Formula	Case	Method	Remark	Result
In-Ga-O in the amorphous phase (In:Ga at. ratio 1:1)	O atom (bonded to 3 In and 1 Ga at 1.88 to 2.40 Å), defect-free, quenched sample 2	LAK on r²SCAN geometries	such values missed their lab check; a learned potential made the glass	¹⁷O quadrupole coupling constant (C_Q) -1.94 MHz
non-crystalline In–Ga–Zn oxide with [In]:[Ga]:[Zn] = 4:1:1	O atom (bonded to 3 In and 1 Ga; 3.47 Å from the defect) at an O vacancy (charge +2; the missing O was bonded to 3 In and 1 Ga; nearest metals Ga at 2.1 Å, In at 2.5 Å, In at 2.5 Å, In at 2.6 Å and Zn at 2.8 Å)	r2SCAN	such values missed their lab check; a learned potential made the glass; the sign means little, as η is near 1	¹⁷O quadrupole coupling constant (C_Q) -1.82 MHz; EFG tensor asymmetry 0.93
melt-quenched amorphous InGaZnO4 (quench rate 270 K/ps)	O atom (bonded to 3 In and 1 Ga; to 2 In and 1 Ga without the defect; 2.76 Å from the defect) at an O vacancy holding two H (charge 0; as two H on metals; the missing O was bonded to 2 In, 1 Ga and 1 Zn; nearest metals Ga at 1.8 Å, In at 2.2 Å, In at 2.3 Å, Zn at 2.3 Å and In at 3.6 Å)	r2SCAN	such values missed their lab check; a learned potential made the glass	¹⁷O quadrupole coupling constant (C_Q) 2.65 MHz; EFG tensor asymmetry 0.74
non-crystalline In–Ga–Zn oxide with [In]:[Ga]:[Zn] = 5:1:6	O atom (bonded to 4 Zn at 1.89 to 2.03 Å) (the higher in coupling of 2 such), defect-free, quenched sample 2	r²SCAN with semicore states	such values missed their lab check; a learned potential made the glass	¹⁷O quadrupole coupling constant (C_Q) 2.12 MHz